| crystal | system | theory | remark | transition level ε(0/2−) measured down from the CBM [eV] | transition level ε(0/2−) measured from the VBM [eV] |
|---|---|---|---|---|---|
| interstitial oxygen in low-density amorphous InGaZnO4 (5.53 g/cm³) | at a site where it rests at charge 0 as a peroxide ion, with O bonded to Zn at 2.00 Å, Ga at 2.05 Å, In at 2.38 Å, and O bonded to Zn at 1.97 Å, Zn at 2.11 Å | HISS | a learned potential made the glass; not checked against measurements, and a related check on crystals missed; one site in one model; includes a lasting rearrangement of the glass | 1.43 | 2.07 |